Sc₆SbS₄ (#11), Bi(Sb) center, 1/4 substitution by N12 → average DOS within approximately ±0.4 eV of the Fermi level 0.651 states/eV per atom